Simulation summary

When Fe2 P1 Si1 in Pmc2₁ is calculated with DFT-PBE, the density of states within about 0.4 eV of the Fermi energy is 0.717 states/eV per atom.
We ran DFT-r2SCAN on Mo1 S1 Se1 Ti1 in P3m1 and found that its density of states within about 0.4 eV of the Fermi energy is 0.717 states/eV per atom.
When Re1 S2 Se1 Te1 Ti1 in P3m1 ((1,1) superlattice) is calculated with DFT (LDA), the density of states within about 0.4 eV of the Fermi energy is 0.789 states/eV per atom.
When C2 Si1 W1 in P6₃mc is calculated with PW91, the density of states within about 0.4 eV of the Fermi energy is 0.404 states/eV per atom.
When Ge1 Pb1 Si1 Sn1 in Pmm2 ((1,1) superlattice) is calculated with SCAN, the density of states within about 0.4 eV of the Fermi energy is 0.075 states/eV per atom.
When Ge1 Pb1 Pd2 in Pmn2₁ is calculated with DFT-r2SCAN, the density of states within about 0.4 eV of the Fermi energy is 0.317 states/eV per atom.
When Co1 Ni3 Si8 in C2/m is calculated with DFT (LDA), the density of states within about 0.4 eV of the Fermi energy is 0.196 states/eV per atom.
When hexagonal MnNiSi is calculated with RPBE, the density of states within about 0.4 eV of the Fermi energy is 0.659 states/eV per atom, the spin polarization around the Fermi energy is -16.65 % and the largest single-site spin moment (m_max) is 2.284 Bohr magnetons.